Computed values

ωB97M-V/SMD//B3LYP-D4 predicts that Si-H scission by HF<sub>2</sub>⁻ (aq., Si(GeH<sub>3</sub>)<sub>2</sub>F-H cluster for SiGe) (3 added explicit waters, c(etchant) = 1 mol/L, along the associative path) (remark: this method missed its lab check; the change with temperature is unreliable; B3LYP-D4 and ωB97M-V disagree, so the saddle may be misplaced) has a Gibbs free energy of activation ΔG‡ at 80 °C for the greatest climb from the reactants or any previously reached minimum of 69.6 kJ/mol and a log10 of the Eyring rate constant per bond (s⁻¹) at 80 °C and 1 M etchant of 2.6.
ωB97M-V/SMD//B3LYP-D4 predicts that Zr–N bond breaking by acid (H<sub>3</sub>O⁺) hydrolysis at an oxidized zirconium nitride surface in water (cluster model: Zr(OH)<sub>3</sub>-NHZr(OH)<sub>3</sub>) (hydrolytic pathway, 1 M etchant, 3 added explicit waters) (remark: this method missed its lab check; the change with temperature is unreliable; rough, as its top isn't a saddle; the metal has fewer neighbors than in many solids, so may react far more easily than its film; the metal may hold too few waters; ωB97M-V's barriers on metals are below measured ones; forms with a further bridge, which can be much lower, were left out) has a Gibbs free energy of activation ΔG‡ at 80 °C for the greatest climb from the reactants or any previously reached minimum of 54.6 kJ/mol, a log10 of the Eyring rate constant per bond (s⁻¹) at 80 °C and 1 M etchant of 4.8, a Gibbs free energy of activation ΔG‡ at 160 °C for the greatest climb from the reactants or any previously reached minimum of 54.7 kJ/mol and a log10 of the Eyring rate constant per bond (s⁻¹) at 160 °C and 1 M etchant of 6.4.
ωB97M-V/SMD//B3LYP-D4 predicts that Si-H scission by HF (aq., SiH(SiH<sub>3</sub>)<sub>2</sub>-H cluster for Si) (3 added explicit waters, c(etchant) = 1 mol/L, along the associative path) (remark: this method missed its lab check; the change with temperature is unreliable) has a Gibbs free energy of activation ΔG‡ at 80 °C for the greatest climb from the reactants or any previously reached minimum of 94.8 kJ/mol and a log10 of the Eyring rate constant per bond (s⁻¹) at 80 °C and 1 M etchant of -1.2.
ωB97M-V/SMD//B3LYP-D4 gives the aqueous reaction Si(NH<sub>2</sub>)<sub>3</sub>-OSiH<sub>3</sub> + H2O (Si-O bond cleavage, silicon oxynitride cluster model) (extra explicit H2O: 3, medium: pure water, mechanism: associative) (remark: this method missed its lab check; the change with temperature is unreliable; probably overstates the barrier, as another protonated group would leave first) a ΔG‡ at 80 °C (maximum rise in G from the reactants or any prior on- or off-path minimum) of 81.1 kJ/mol, a log10 of the Eyring rate constant per bond (s⁻¹) in pure water at 80 °C of 0.9, a ΔG‡ at 160 °C (maximum rise in G from the reactants or any prior on- or off-path minimum) of 94.4 kJ/mol and a log10 of the Eyring rate constant per bond (s⁻¹) in pure water at 160 °C of 1.6.
ωB97M-V/SMD//B3LYP-D4 gives the aqueous oxidation of the Ge-H bond of Ge(GeH3)F2-H (a cluster model of germanium) by peracetic acid (3 further explicit waters, etchant at 1 mol/L, one-step oxidation) (remark: this method missed its lab check; the change with temperature is unreliable; B3LYP-D4 and ωB97M-V disagree, so the saddle may be misplaced; probably too high, as this functional overestimates saddles with a long O-O bond; ωB97M-V's barriers for Ge and SiGe are far above those from measured etch rates) a Gibbs free energy of activation ΔG‡ at 80 °C for the greatest climb from the reactants or any previously reached minimum of 148.2 kJ/mol and a log10 of the Eyring rate constant per bond (s⁻¹) at 80 °C and 1 M etchant of -9.1.
ωB97M-V/SMD//B3LYP-D4 gives the wet-etch step in which aqueous HF<sub>2</sub>⁻ breaks the Ge-Si bond of the SiGe cluster model Ge(SiH<sub>3</sub>)<sub>2</sub>F-SiH<sub>3</sub> (with 3 extra water molecules treated explicitly, 1 mol L⁻¹ etchant, direct pathway involving no adduct) (remark: this method missed its lab check; the change with temperature is unreliable; ωB97M-V's barriers for Ge and SiGe are far above those from measured etch rates) a Gibbs free energy of activation ΔG‡ at 80 °C for the greatest climb from the reactants or any previously reached minimum of 152.1 kJ/mol and a log10 of the Eyring rate constant per bond (s⁻¹) at 80 °C and 1 M etchant of -9.6.
ωB97M-V/SMD//B3LYP-D4 gives the aqueous cleavage of the Si-Si bond of SiH3-SiH3 (a cluster model of silicon) by F⁻ with NH4⁺ (3 further explicit waters, etchant at 1 mol/L, its parts already together, associative path) (remark: this method missed its lab check; the change with temperature is unreliable; rough, as its top isn't a saddle) a Gibbs free energy of activation ΔG‡ at 80 °C for the greatest climb from the reactants or any previously reached minimum of 97.5 kJ/mol and a log10(k<sub>Eyring</sub>/s⁻¹) per bond at 80 °C with 1 mol/L pre-associated etchant of -1.6.
ωB97M-V/SMD//B3LYP-D4 predicts that aqueous H<sub>2</sub>O<sub>2</sub> oxidation of the Si-Ge bond in a Si(OSiH<sub>3</sub>)(GeH<sub>3</sub>)<sub>2</sub>-GeH<sub>3</sub> cluster representing SiGe with a native oxide layer (stepwise oxidation mechanism, 3 additional explicit waters, etchant concentration 1 mol/L) (remark: this method missed its lab check; the change with temperature is unreliable; ωB97M-V's barriers for Ge and SiGe are far above those from measured etch rates) has a Gibbs free energy of activation ΔG‡ at 80 °C for the greatest climb from the reactants or any previously reached minimum of 115.2 kJ/mol and a log10 of the Eyring rate constant per bond (s⁻¹) at 80 °C and 1 M etchant of -4.2.
ωB97M-V/SMD//B3LYP-D4 gives Si(SiH<sub>3</sub>)(OH)<sub>2</sub>-SiH<sub>3</sub> + 2 HF (aqueous Si–Si cleavage, Si cluster model) (3 additional explicit water molecules, 1 M preassociated etchant, associative pathway) (remark: this method missed its lab check; the change with temperature is unreliable) a Gibbs free energy of activation ΔG‡ at 80 °C for the greatest climb from the reactants or any previously reached minimum of 85.3 kJ/mol and a log10(k<sub>Eyring</sub>/s⁻¹) per bond at 80 °C with 1 mol/L pre-associated etchant of 0.2.
ωB97M-V/SMD//B3LYP-D4 predicts that the aqueous reaction of water with the SiCN model cluster Si(NH<sub>2</sub>)<sub>3</sub>-NHCH<sub>3</sub> that breaks the Si–N bond (extra explicit H2O: 3, medium: pure water, mechanism: associative) (remark: this method missed its lab check; the change with temperature is unreliable; ωB97M-V's Si-N barriers are far below those from measured etch rates) has a Gibbs free energy of activation ΔG‡ at 80 °C for the greatest climb from the reactants or any previously reached minimum of 72.2 kJ/mol, a log10 of the Eyring rate constant per bond (s⁻¹) in pure water at 80 °C of 2.2, a Gibbs free energy of activation ΔG‡ at 160 °C for the greatest climb from the reactants or any previously reached minimum of 85.4 kJ/mol and a log10 of the Eyring rate constant per bond (s⁻¹) in pure water at 160 °C of 2.7.
ωB97M-V/SMD//B3LYP-D4 gives the oxidation of the Si-Si bond in the silicon cluster model SiH(SiH<sub>3</sub>)(OH)-SiH<sub>3</sub> by H<sub>2</sub>O<sub>2</sub> in aqueous solution (extra explicit H2O: 3, etchant: 1 mol/L, mechanism: one-step oxidation) (remark: this method missed its lab check; the change with temperature is unreliable; a lower path may exist) a Gibbs free energy of activation ΔG‡ at 80 °C for the greatest climb from the reactants or any previously reached minimum of 118.0 kJ/mol and a log10 of the Eyring rate constant per bond (s⁻¹) at 80 °C and 1 M etchant of -4.6.
ωB97M-V/SMD//B3LYP-D4 gives the aqueous cleavage of the Zn-O bond of Zn(OH)(H2O)2-OZn(OH)(H2O)2 (a cluster model of an oxide of In, Ga, Zn or Sn, such as IGZO or ITO) by HO2⁻ (keeping its O-O bond) (3 additional explicit water molecules, 1 M etchant, pathway in which the metal first binds the incoming group) (remark: this method missed its lab check; the change with temperature is unreliable; the metal has fewer neighbors than in many solids, so may react far more easily than its film; the metal may hold too few waters; ωB97M-V's barriers on metals are below measured ones; forms with a further bridge, which can be much lower, were left out) a Gibbs free energy of activation ΔG‡ at 80 °C for the greatest climb from the reactants or any previously reached minimum of 23.6 kJ/mol and a log10 of the Eyring rate constant per bond (s⁻¹) at 80 °C and 1 M etchant of 9.4.
ωB97M-V/SMD//B3LYP-D4 predicts that germanium Ge-Ge bond oxidation (aqueous, oxidizer H<sub>2</sub>O<sub>2</sub>, cluster model Ge(GeH<sub>3</sub>)<sub>2</sub>F-GeH<sub>3</sub>) (stepwise oxidation mechanism, 3 additional explicit waters, etchant concentration 1 mol/L) (remark: this method missed its lab check; the change with temperature is unreliable; ωB97M-V's barriers for Ge and SiGe are far above those from measured etch rates) has a Gibbs free energy of activation ΔG‡ at 80 °C for the greatest climb from the reactants or any previously reached minimum of 144.0 kJ/mol and a log10 of the Eyring rate constant per bond (s⁻¹) at 80 °C and 1 M etchant of -8.4.
ωB97M-V/SMD//B3LYP-D4 predicts that the aqueous cleavage of the As-O bond of As(OH)2-OAs(OH)2 (a cluster model of the native oxide of a III-V compound of As) by OH⁻ (3 added explicit waters, c(etchant) = 1 mol/L, along the associative path) (remark: this method missed its lab check; the change with temperature is unreliable) has a Gibbs free energy of activation ΔG‡ at 80 °C for the greatest climb from the reactants or any previously reached minimum of 54.3 kJ/mol and a log10 of the Eyring rate constant per bond (s⁻¹) at 80 °C and 1 M etchant of 4.8.
ωB97M-V/SMD//B3LYP-D4 predicts that the aqueous cleavage of the Si-O bond of Si(OH)2F-OSi(OH)3 (a cluster model of SiO2) by OH⁻ (2 further explicit waters, etchant at 1 mol/L, associative path) (remark: this method missed its lab check; the change with temperature is unreliable) has a Gibbs free energy of activation ΔG‡ at 80 °C for the greatest climb from the reactants or any previously reached minimum of 42.6 kJ/mol and a log10 of the Eyring rate constant per bond (s⁻¹) at 80 °C and 1 M etchant of 6.6.
ωB97M-V/SMD//B3LYP-D4 gives the aqueous cleavage of the Si-Ge bond of Si(OSiH3)3-GeH3 (a cluster model of SiGe under its native oxide) by water (extra explicit H2O: 3, medium: pure water, mechanism: associative) (remark: this method missed its lab check; the change with temperature is unreliable; ωB97M-V's barriers for Ge and SiGe are far above those from measured etch rates) a Gibbs free energy of activation ΔG‡ at 80 °C for the greatest climb from the reactants or any previously reached minimum of 101.8 kJ/mol, a log10 of the Eyring rate constant per bond (s⁻¹) in pure water at 80 °C of -2.2, a Gibbs free energy of activation ΔG‡ at 160 °C for the greatest climb from the reactants or any previously reached minimum of 115.5 kJ/mol and a log10 of the Eyring rate constant per bond (s⁻¹) in pure water at 160 °C of -1.0.
ωB97M-V/SMD//B3LYP-D4 predicts that the aqueous oxidation of the Si-H bond of Si-H at a corner of a ten-atom cage cut from silicon and capped with H, as on a (111) face (a cluster model of silicon) by H2O2 (stepwise oxidation mechanism, 3 additional explicit waters, etchant concentration 1 mol/L) (remark: this method missed its lab check; the change with temperature is unreliable) has a Gibbs free energy of activation ΔG‡ at 80 °C for the greatest climb from the reactants or any previously reached minimum of 155.8 kJ/mol and a log10 of the Eyring rate constant per bond (s⁻¹) at 80 °C and 1 M etchant of -10.2.
ωB97M-V/SMD//B3LYP-D4 gives Si(SiH<sub>3</sub>)F<sub>2</sub>-SiH<sub>3</sub> + HO<sub>2</sub>⁻ (aqueous Si–Si cleavage, O–O bond retained, Si cluster model) (3 added explicit waters, c(etchant) = 1 mol/L, along the associative path) (remark: this method missed its lab check; the change with temperature is unreliable; rough, as its top isn't a saddle) a ΔG‡ at 80 °C (maximum rise in G from the reactants or any prior on- or off-path minimum) of 68.0 kJ/mol and a log10 of the Eyring rate constant per bond (s⁻¹) at 80 °C and 1 M etchant of 2.8.
ωB97M-V/SMD//B3LYP-D4 gives the aqueous cleavage of the In-O bond of In(OH)2(H2O)-OSn(OH)3 (a cluster model of an oxide of In, Ga, Zn or Sn, such as IGZO or ITO) by water (hydrolysis pathway, in pure water, 3 extra water molecules treated explicitly) (remark: this method missed its lab check; the change with temperature is unreliable; the metal has fewer neighbors than in many solids, so may react far more easily than its film; the metal may hold too few waters; ωB97M-V's barriers on metals are below measured ones; forms with a further bridge, which can be much lower, were left out) a Gibbs free energy of activation ΔG‡ at 80 °C for the greatest climb from the reactants or any previously reached minimum of 38.9 kJ/mol, a log10 of the Eyring rate constant per bond (s⁻¹) in pure water at 80 °C of 7.1, a Gibbs free energy of activation ΔG‡ at 160 °C for the greatest climb from the reactants or any previously reached minimum of 42.3 kJ/mol and a log10 of the Eyring rate constant per bond (s⁻¹) in pure water at 160 °C of 7.9.
ωB97M-V/SMD//B3LYP-D4 predicts that the aqueous cleavage of the Si-O bond of Si(CH3)(OH)2-OSiH3 (a cluster model of a low-k organosilicate) by water (helped by NH4⁺) (3 further explicit waters, etchant at 1 mol/L, associative path) (remark: this method missed its lab check; the change with temperature is unreliable) has a Gibbs free energy of activation ΔG‡ at 80 °C for the greatest climb from the reactants or any previously reached minimum of 127.1 kJ/mol and a log10 of the Eyring rate constant per bond (s⁻¹) at 80 °C and 1 M etchant of -5.9.
ωB97M-V/SMD//B3LYP-D4 predicts that the wet-etch step in which aqueous OH⁻ breaks the Si-N bond of the SiCN cluster model Si(NH<sub>2</sub>)<sub>3</sub>-NHSi(CH<sub>3</sub>)<sub>3</sub> (3 added explicit waters, c(etchant) = 1 mol/L, along the associative path) (remark: this method missed its lab check; the change with temperature is unreliable; ωB97M-V's Si-N barriers are far below those from measured etch rates) has a Gibbs free energy of activation ΔG‡ at 80 °C for the greatest climb from the reactants or any previously reached minimum of 83.4 kJ/mol and a log10 of the Eyring rate constant per bond (s⁻¹) at 80 °C and 1 M etchant of 0.5.
ωB97M-V/SMD//B3LYP-D4 predicts that the aqueous reaction of water with the SiO<sub>2</sub> model cluster SiF<sub>3</sub>-OSi(OSiH<sub>3</sub>)<sub>3</sub> that breaks the Si–O bond (extra explicit H2O: 3, medium: pure water, mechanism: associative) (remark: this method missed its lab check; the change with temperature is unreliable) has a Gibbs free energy of activation ΔG‡ at 80 °C for the greatest climb from the reactants or any previously reached minimum of 39.2 kJ/mol, a log10 of the Eyring rate constant per bond (s⁻¹) in pure water at 80 °C of 7.1, a Gibbs free energy of activation ΔG‡ at 160 °C for the greatest climb from the reactants or any previously reached minimum of 54.5 kJ/mol and a log10 of the Eyring rate constant per bond (s⁻¹) in pure water at 160 °C of 6.4.
ωB97M-V/SMD//B3LYP-D4 gives the aqueous cleavage of the Ge-Ge bond of GeH2(GeH3)-GeH3 (a cluster model of germanium) by water (helped by ethylenediamine) (with 3 extra water molecules treated explicitly, 1 mol L⁻¹ etchant, direct pathway involving no adduct) (remark: this method missed its lab check; the change with temperature is unreliable; ωB97M-V's barriers for Ge and SiGe are far above those from measured etch rates) a Gibbs free energy of activation ΔG‡ at 80 °C for the greatest climb from the reactants or any previously reached minimum of 139.0 kJ/mol and a log10 of the Eyring rate constant per bond (s⁻¹) at 80 °C and 1 M etchant of -7.7.
ωB97M-V/SMD//B3LYP-D4 gives Si–Si bond cleavage in the SiGe cluster model SiH(GeH<sub>3</sub>)<sub>2</sub>-SiH<sub>3</sub> by F⁻ in aqueous solution (3 added explicit waters, c(etchant) = 1 mol/L, along the associative path) (remark: this method missed its lab check; the change with temperature is unreliable) a Gibbs free energy of activation ΔG‡ at 80 °C for the greatest climb from the reactants or any previously reached minimum of 122.4 kJ/mol and a log10 of the Eyring rate constant per bond (s⁻¹) at 80 °C and 1 M etchant of -5.2.